* ScHf$_{3}$N$_{2}$S$_{2}$ (P3m1, #156): r2SCAN+SOC atomic volume 14.3 Å3/atom
* Ca$_{2}$RuGaN (P4/mmm, #123): r2SCAN meta-GGA lowest optical phonon frequency at Γ (imaginary shown as negative) -29.33 cm^-1
* NbNi (P2$_{1}$/m, #11), same cell size and shape as MoNi: HSE06 hybrid DFT DOS near E$_{F}$ (about ±0.2 eV) 0.696 states/eV per atom, ⟨v$_{F}$⟩ 4.360 10⁵ m/s
* chalcopyrite lithium indium telluride: r2SCAN+D3(BJ) low-frequency dielectric constant 9.0; vs experiment: static permittivity = 7.9 (tetragonal)
* PdMn7 (Fm-3m): HISS DOS near E$_{F}$ (about ±0.2 eV) 0.520 states/eV per atom, spin polarization near the Fermi level -54.03 %, highest spin moment of any atom 4.503 Bohr magnetons
* CdHgZn$_{4}$Se$_{6}$ (P3m1, #156): PET-OMat-S+D3(BJ) (machine-learned potential) lowest optical phonon frequency at Γ (imaginary shown as negative) 18.55 cm^-1
* Zn$_{4}$InGaO$_{7}$ (P6$_{3}$/mmc, #194), +1% [1-100] uniaxial strain: DFT (PBEsol) E(ε) − E(0) 0.516 meV atom⁻¹, uniaxial tensile stress (negative in compression) 1.418 GPa
* Mg$_{2}$BiN (R-3m, #166): PET-OMat-S (machine-learned potential) formation energy -0.52 eV/atom
* yttrium niobate (P2/c, #13): DFT (PBEsol) bulk elastic modulus 161 GPa
* NbN (Pm-3m): HSE06 hybrid DFT (remark: without LO-TO splitting) maximum zone-center phonon frequency (no LO-TO splitting) 534 cm^-1
* WV$_{3}$C$_{4}$ (Pmm2, #25): WC DOS near E$_{F}$ (about ±0.2 eV) 0.927 states/eV per atom
* LaYMo2N6 (Pm), +2.4% uniaxial strain along [001]: r2SCAN meta-GGA first-shell Y bond distance (max.) 2.446 Å, average Poisson strain -0.706 %
* InPbS3 (P-31m): rVV10 formation energy -0.35 eV/atom
* Ge4SSe2Te (C2/m): HSE06 hybrid DFT atomic volume 22.6 Å3/atom
* Ru$_{4}$NiPdAl$_{4}$ (Amm2, #38): DFT (PBEsol) formation energy -0.41 eV/atom
* tellurium dioxide (Fdd2, #43), +3% biaxial strain parallel to (001): PET-MAD-S 1.6 (machine-learned potential) E(ε) − E(0) 9.871 meV atom⁻¹, average in-plane stress (tensile positive) 3.232 GPa
* AgBC$_{4}$PN$_{3}$ (R3m, #160): DFT (PBEsol) atomic volume 20.0 Å3/atom
* RhPdAs (P4/nmm, #129): DFT (PBEsol) atomic volume 15.2 Å3/atom
* Zr$_{5}$TiN$_{6}$ (P-3m1, #164): HSE06 hybrid DFT DOS near E$_{F}$ (about ±0.4 eV) 0.300 states/eV per atom
* SrPbMg2O2S2 (P3m1): HSE06 hybrid DFT theoretical minimum vertical band gap 4.045 eV
* h-BN-type zinc oxide (P6$_{3}$/mmc, #194): PET-OMat-S (machine-learned potential) maximum zone-centre phonon frequency ω$_{max}$ of the modelled cell 513.7 cm^-1
* ScGaN$_{2}$ (R-3m, #166), +2% strain along the [0001] axis, no transverse cell relaxation: PET-OMat-S+D3(BJ) (machine-learned potential) E(ε) − E(0) 5.002 meV atom⁻¹, uniaxial tensile stress (negative in compression) 7.614 GPa
* MgCd$_{4}$S$_{2}$Se$_{3}$ (R3m, #160), same cell size and shape as MgZn$_{4}$S$_{2}$Se$_{3}$: DD-r2SCANH theoretical minimum vertical band gap 2.472 eV
* MgZn$_{4}$S$_{4}$Se (R3m, #160): rev-vdW-DF2+U atomic volume 20.6 Å3/atom